spinel mercury indium sulfide | GGA-PBEsol | unit-cell parameter a: 10.87 Å | D$_{calc}$: 5.769 g cm⁻³ | average distance from each atom to its closest neighbor: 2.561 Å | mean Hg–neighbor distance (4 nearest neighbors): 2.539 Å [lab value: a = 10.83 Å (spinel), density 5.79 g/cm³ (spinel)]
KLaTi$_{2}$O$_{6}$ (space group Pmm2, orthorhombic), substitutional phosphorus on the oxygen site (P$_{\mathrm{O}}$) (site 4 of 4), sublattice concentration 1/24 | GGA-PBEsol | unit-cell parameter a: 3.913 Å | unit-cell parameter b: 8.089 Å | lattice parameter c: 3.880 Å | mean distance between the dopant and its 2 nearest neighbours: 2.294 Å | change in cell volume per atom: 4.243 %
Zr$_{3}$TiO$_{8}$ (space group I$\bar{4}$2m, tetragonal) | GGA-PBEsol | unit-cell parameter a: 5.025 Å | lattice parameter c: 10.38 Å | D$_{calc}$: 5.694 g cm⁻³ | average distance from each atom to its closest neighbor: 1.980 Å | mean Zr–neighbor distance (4 nearest neighbors): 2.097 Å
Nb$_{3}$Mo$_{3}$Al$_{2}$C$_{4}$ (space group P$\bar{3}$m1, trigonal), substitutional titanium on the molybdenum site (Ti$_{\mathrm{Mo}}$) (6-fold site), doped with 11.1% titanium | r²SCAN | unit-cell parameter a: 3.071 Å | lattice parameter c: 18.88 Å | mean distance between the dopant and its 6 nearest neighbours: 2.166 Å | change in cell volume per atom: -0.396 %
SnSeS, 2D slab | LDA | unit-cell parameter a: 3.693 Å | average distance from each atom to its closest neighbor: 2.600 Å | z$_{max}$ − z$_{min}$ of the atomic positions: 3.218 Å | mean S–neighbor distance (3 nearest neighbors): 2.571 Å | mean Se–neighbor distance (3 nearest neighbors): 2.671 Å
RuCuAl4 (space group R-3m) | GGA-PBE | unit-cell parameter a: 4.118 Å | lattice parameter c: 20.43 Å
1T-platinum diselenide (space group P$\bar{3}$m1, trigonal) | PBE+D3(BJ) | unit-cell parameter a: 3.770 Å | lattice parameter c: 4.829 Å [lab value: a = 3.75, c = 5.06 Å (hexagonal)]
Sc$_{3}$Ga$_{2}$AlN$_{6}$ (space group Cm, monoclinic) | GGA-PBE | unit-cell parameter a: 11.75 Å | unit-cell parameter b: 3.375 Å | lattice parameter c: 7.824 Å
GaAl$_{5}$P$_{3}$As$_{3}$ (space group P3m1, trigonal), substitutional zinc on the aluminum site (Zn$_{\mathrm{Al}}$) (site 3 of 5), sublattice concentration 1/20 | r²SCAN | unit-cell parameter a: 3.933 Å | lattice parameter c: 19.38 Å | mean distance between the dopant and its 4 nearest neighbours: 2.420 Å | change in cell volume per atom: -0.121 %
NbSe$_{2}$ (niobium diselenide) (space group P6$_{3}$/mmc, hexagonal) | PBE+D3(BJ) | unit-cell parameter a: 3.424 Å | lattice parameter c: 12.16 Å | D$_{calc}$: 6.746 g cm⁻³ | average distance from each atom to its closest neighbor: 2.593 Å | avg. interlayer spacing: 6.081 Å [lab value: a = 3.45, c = 12.54 Å (X-ray diffraction), density 6.3 g/cm³]
epsilon-Ag$_{3}$Sn (space group Pmmn, orthorhombic) | GGA-PBE | unit-cell parameter a: 4.889 Å | unit-cell parameter b: 6.089 Å | lattice parameter c: 5.219 Å | D$_{calc}$: 9.454 g cm⁻³ | average distance from each atom to its closest neighbor: 2.980 Å | min. internuclear distance: 2.972 Å [lab value: a = 2.99, c = 4.81 Å (on the paper's own axes), density 9.93 g/cm³ (Cu3Ti type (oP8))]
rhombohedral zinc indium sulfide (space group R3m, rhombohedral) | PBE+D3(BJ) | unit-cell parameter a: 3.883 Å | lattice parameter c: 36.50 Å [lab value: a = 3.85, c = 37.02 Å ((III)a layered polytype, 300 K)]
MoC (molybdenum monocarbide), (10$\bar{1}$0) surface slab, with a thickness of about 8 Å | GGA-PBEsol | unit-cell parameter a: 2.886 Å | unit-cell parameter b: 5.676 Å | average distance from each atom to its closest neighbor: 2.119 Å | z$_{max}$ − z$_{min}$ of the atomic positions: 6.124 Å
Nb$_{2}$AsP (space group Imm2, orthorhombic) | LDA | unit-cell parameter a: 3.342 Å | unit-cell parameter b: 3.385 Å | lattice parameter c: 11.40 Å | D$_{calc}$: 7.513 g cm⁻³ | average distance from each atom to its closest neighbor: 2.531 Å | min. internuclear distance: 2.506 Å
tetragonal barium tetrafluorostannate, substitutional lead on the tin site (Pb$_{\mathrm{Sn}}$), sublattice concentration 1/4 | r2SCAN+D3(BJ) | unit-cell parameter a: 4.358 Å | mean distance between the dopant and its 5 nearest neighbours: 2.324 Å | change in cell volume per atom: 0.576 %
TaW$_{3}$S$_{8}$ (space group Cm, monoclinic) | PBE+D3(BJ) | unit-cell parameter a: 12.00 Å | unit-cell parameter b: 3.199 Å | lattice parameter c: 11.09 Å | D$_{calc}$: 7.804 g cm⁻³ | average distance from each atom to its closest neighbor: 2.411 Å | angle between the a and c axes of the conventional cell: 98.89 °
HfZr (space group P$\bar{6}$m2, hexagonal), substitutional sodium on the zirconium site (Na$_{\mathrm{Zr}}$), sublattice concentration 1/18 | GGA-PBE | unit-cell parameter a: 3.218 Å | lattice parameter c: 5.122 Å | mean distance between the dopant and its 12 nearest neighbours: 3.212 Å | change in cell volume per atom: -0.007 %
Sb4S3Te3 (space group P-1) | LDA | unit-cell parameter a: 4.062 Å | unit-cell parameter b: 7.025 Å | lattice parameter c: 9.740 Å
VCoSi (space group F-43m) | GGA-PBE | unit-cell parameter a: 5.419 Å | D$_{calc}$: 5.759 g cm⁻³ | average distance from each atom to its closest neighbor: 2.346 Å | min. internuclear distance: 2.346 Å
Sb$_{4}$Te$_{5}$Se (space group Cm, monoclinic) | GGA-PBEsol | unit-cell parameter a: 19.96 Å | unit-cell parameter b: 4.228 Å | lattice parameter c: 7.323 Å | D$_{calc}$: 6.520 g cm⁻³ | average distance from each atom to its closest neighbor: 2.958 Å | angle between the a and c axes of the conventional cell: 97.07 °
NbW$_{2}$MoSe$_{8}$ (space group Pmm2, orthorhombic), substitutional chlorine on the selenium site (Cl$_{\mathrm{Se}}$) (site 1 of 4), sublattice concentration 1/16 | r2SCAN+D3(BJ) | unit-cell parameter a: 3.330 Å | unit-cell parameter b: 12.71 Å | lattice parameter c: 5.769 Å | mean distance between the dopant and its 3 nearest neighbours: 2.489 Å | change in cell volume per atom: -2.106 %
Ti3SnS8 (space group P-3m1) | PBE+D3(BJ) | unit-cell parameter a: 6.939 Å | lattice parameter c: 5.557 Å
ScAlO3 (space group R3), Mn substituting for Sc (site 2 of 2), 1 in 8 | GGA-PBEsol | unit-cell parameter a: 5.135 Å | lattice parameter c: 13.53 Å | mean distance between the dopant and its 6 nearest neighbours: 2.051 Å | change in cell volume per atom: -0.482 %
MgHg$_{4}$Te$_{5}$ (space group I$\bar{4}$m2, tetragonal) | GGA-PBEsol | unit-cell parameter a: 4.620 Å | lattice parameter c: 32.22 Å | D$_{calc}$: 7.074 g cm⁻³ | average distance from each atom to its closest neighbor: 2.812 Å | min. internuclear distance: 2.789 Å
Cu6SnSi (space group Pmm2) | GGA-PBE | unit-cell parameter a: 4.202 Å | unit-cell parameter b: 5.548 Å | lattice parameter c: 4.603 Å | D$_{calc}$: 8.173 g cm⁻³ | average distance from each atom to its closest neighbor: 2.569 Å | mean Si–neighbor distance (12 nearest neighbors): 2.621 Å
SnO$_{2}$ (tin dioxide) (space group P3$_{2}$21, trigonal) | r²SCAN | unit-cell parameter a: 5.275 Å | lattice parameter c: 6.246 Å
CSiO$_{4}$ (space group I4$_{1}$md, tetragonal) | r²SCAN | unit-cell parameter a: 5.486 Å | lattice parameter c: 7.542 Å
ZrSnSe$_{4}$, 2D slab | GGA-PBE | unit-cell parameter a: 3.795 Å | unit-cell parameter b: 6.775 Å | average distance from each atom to its closest neighbor: 2.715 Å | z$_{max}$ − z$_{min}$ of the atomic positions: 3.203 Å | mean Zr–neighbor distance (6 nearest neighbors): 2.720 Å
Zn$_{2}$TiO$_{4}$ (zinc orthotitanate) (space group P4$_{3}$22, tetragonal), substitutional antimony on the zinc site (Sb$_{\mathrm{Zn}}$) (6-fold site), sublattice concentration 1/8 | r²SCAN | unit-cell parameter a: 6.095 Å | lattice parameter c: 8.491 Å | mean distance between the dopant and its 6 nearest neighbours: 2.224 Å | change in cell volume per atom: 3.924 %
Bi$_{3}$Se$_{4}$ (space group R$\bar{3}$m, rhombohedral) | PBE+D3(BJ) | unit-cell parameter a: 4.324 Å | lattice parameter c: 36.73 Å [lab value: a = 4.23, c = 40.5 Å (rhombohedral, related to tetradymite, hexagonal axes, electron diffraction)]
BaSrPt2As2 (space group P-3m1) | GGA-PBEsol | unit-cell parameter a: 4.267 Å | lattice parameter c: 9.253 Å
CaPb$_{3}$I$_{8}$ (space group P$\bar{3}$m1, trigonal) | PBE+D3(BJ) | unit-cell parameter a: 9.085 Å | lattice parameter c: 6.935 Å | D$_{calc}$: 5.617 g cm⁻³ | average distance from each atom to its closest neighbor: 3.175 Å | avg. interlayer spacing: 6.935 Å